Computed values

DD-RSH-CAM run on ordered AlSb₀.₇₅As₀.₂₅ (space group P4̄3m), bromine-on-antimony substitution, an ordered alloy finished: distance from the Br atom to its nearest neighbour, Al (charge 0) = 2.49 Å, displacement of the Br atom from the lattice site (charge 0) = 0.98 Å